HSE gives the (100) facet of spinel MnRh<sub>2</sub>O<sub>4</sub> (half a plane of Mn termination above 2 O, from the bulk band edges) an ionization potential of 5.33 eV. HSE gives the (110) facet of NaMoSbO<sub>5</sub> (#14) (Na termination above O, from the bulk band edges) an ionization potential of 6.72 eV. HSE gives the (11-20) surface of MgMnGa2O6 (R3) (ending in O over O and O, from the bulk band edges) an ionization potential of 8.25 eV. r2SCAN+U predicts that the (001) facet of low-temperature 4H-SrMnO<sub>3</sub> (SrO termination above O and Mn, from the bulk band edges) has an ionization potential of 4.60 eV.